Computed values

| compound | space group | theory | result |
|---|---|---|---|
| BrCl5MnRb2 | I4mm, tetragonal | MACE-MPA-0 (machine-learned potential) | enthalpy of formation -1.53 eV atom⁻¹ |
| WRuCu2 | I-4m2 | DFT-PBEsol | volume 12.9 Å³ per atom |